DFT results

r²SCAN run on triclinic Ca1 K2 Mn4 Na1 O16 Sr1 Y3 in P1̄ finished: shear modulus = 63 GPa, Young's modulus = 161 GPa